At the vdW-DF2 level, a neutral La vacancy (14-fold site) in La3YGa4 in P4/mmm (32-atom cell) shows a DOS near EF (about ±0.4 eV) of 0.803 states/eV per atom.
At the DFT-PBEsol level, a neutral W vacancy (next to 4 Mo and 4 W) in TaW2Mo in Pmmm (32-atom cell) shows a DOS near EF (about ±0.4 eV) of 0.593 states/eV per atom.
According to DFT-PBEsol, the neutral carbon vacancy (next to 6 Ti) in Ti₇VC₄ in #160 (24-atom host supercell) has a DOS near EF (about ±0.4 eV) of 0.782 states/eV per atom.
According to DFT-PBEsol, Ga substituting for Pt in IrCo2Pt in P4/nmm (1 in 8) has a DOS near EF (about ±0.4 eV) of 1.381 states/eV per atom, a spin polarization ratio near the Fermi energy of -14.33 %, a net spin magnetic moment per cell of 25.62 μ_B and a highest spin moment of any atom of 1.780 μ_B.
According to HISS, Au₃In₄ in #220 (remark: doubtful) has a DOS near EF (about ±0.4 eV) of 0.233 states/eV per atom.
According to DFT-HSE06, a platinum-on-iridium substitution in CrFe₄Ir in #216 (on 1 of 4 sublattice sites) has a DOS near EF (about ±0.4 eV) of 0.465 states/eV per atom, a spin polarization ratio near the Fermi energy of -14.82 %, a net spin magnetic moment per cell of 64.64 μ_B and a highest spin moment of any atom of 3.626 μ_B.
According to AM05, a tantalum-on-vanadium substitution (site 2 of 4) in ZrNb₃V₈ in #156 (on 1 of 24 sublattice sites) has a DOS near EF (about ±0.4 eV) of 1.181 states/eV per atom.
At the DFT-r2SCAN level, neutral phosphorus on the tellurium site (site 2 of 2) in Y₄SnPTe₂ in #10 (32-atom host supercell) shows a DOS near EF (about ±0.4 eV) of 0.269 states/eV per atom.
According to OFR2, a bromine-on-sulfur substitution in Np₄SO₃ in #221 (on 1 of 4 sublattice sites) (remark: doubtful) has a DOS near EF (about ±0.4 eV) of 1.602 states/eV per atom and a spin polarization ratio near the Fermi energy of 69.16 %.
At the r²SCAN+D3(BJ) level, Pd₁₅PtGe₈Si₈ in #107 shows a DOS near EF (about ±0.4 eV) of 0.253 states/eV per atom.
According to r²SCAN+D4+SOC, the neutral gallium vacancy (site 2 of 4) in Ga₇Al₃ in #2 (30-atom host supercell) has a DOS near EF (about ±0.4 eV) of 0.373 states/eV per atom.
At the optB88-vdW level, an yttrium-on-barium substitution (site 2 of 2) in Ba₃Hf₂BiO₉ in #147 (on 1 of 9 sublattice sites) (remark: doubtful: the average over energy may be far from the value at the Fermi level itself, and can even change the other way) shows a DOS near EF (about ±0.4 eV) of 0.177 states/eV per atom.
According to DFT-PBEsol, Al substituting for Ge (next to 6 Fe and 3 Mn) in MnFeGe in P31m (1 in 9) has a DOS near EF (about ±0.4 eV) of 0.859 states/eV per atom, a spin polarization ratio near the Fermi energy of -9.14 %, a net spin magnetic moment per cell of 40.81 μ_B and a highest spin moment of any atom of 2.924 μ_B.
At the optB88-vdW level, Zr substituting for Hf in Hf4Ir3Cu in I4/mmm (25% Zr) shows a DOS near EF (about ±0.4 eV) of 0.607 states/eV per atom.
According to r²SCAN+rVV10, the neutral aluminum vacancy in Rh₃CuAl₂ in #123 (24-atom host supercell) has a DOS near EF (about ±0.4 eV) of 0.705 states/eV per atom.
At the r²SCAN+D3(BJ) level, Pd5SnTeSe in Cmmm shows a DOS near EF (about ±0.4 eV) of 0.415 states/eV per atom and an energy of mixing ΔE_mix (reference states: Pd₅SnTe₂ and Pd₅SnSe₂, both in space group I4/mmm) of 0.476 meV atom⁻¹.
According to DFT-r2SCAN, an indium-on-magnesium substitution in MgTi₂Sn in #123 (on 1 of 8 sublattice sites) has a DOS near EF (about ±0.4 eV) of 0.890 states/eV per atom.
According to DFT-HSE06, an aluminum-on-gallium substitution in Tb₃Mn₃Ga₂Si in #157 (on 1 of 6 sublattice sites) has a DOS near EF (about ±0.4 eV) of 0.542 states/eV per atom, a spin polarization ratio near the Fermi energy of -11.55 %, a net spin magnetic moment per cell of 89.41 μ_B and a highest spin moment of any atom of 6.019 μ_B.
According to SCAN+rVV10, Zr3AlC2 MAX phase in P63/mmc has a DOS near EF (about ±0.4 eV) of 0.269 states/eV per atom.
According to DFT-HSE06, an aluminum-on-nickel substitution (site 1 of 3) in parkerite-type Ni₃Bi₂Se₂ (on 1 of 12 sublattice sites) has a DOS near EF (about ±0.4 eV) of 0.258 states/eV per atom.
According to DFT-PBEsol, neutral scandium on the zirconium site (next to 12 Zn and 4 Zr) in ScZr₃Zn₈ in #156 (36-atom host supercell) has a DOS near EF (about ±0.4 eV) of 0.937 states/eV per atom.
According to rVV10, a selenium-on-sulfur substitution (3-fold site) in LiMn₃S₄F₂ in #164 (on 1 of 12 sublattice sites) has a DOS near EF (about ±0.4 eV) of 0.350 states/eV per atom, a spin polarization ratio near the Fermi energy of 54.23 %, a net spin magnetic moment per cell of 35.79 μ_B and a highest spin moment of any atom of 4.021 μ_B.
According to DFT-PBEsol, FeNi₄Zn₃ in #123 has a DOS near EF (about ±0.4 eV) of 0.563 states/eV per atom, a spin polarization ratio near the Fermi energy of -23.33 % and a highest spin moment of any atom of 2.609 μ_B.
At the DFT-HSE06 level, a fluorine-on-nitrogen substitution in WC-type TaN (on 1 of 18 sublattice sites) shows a DOS near EF (about ±0.4 eV) of 0.097 states/eV per atom.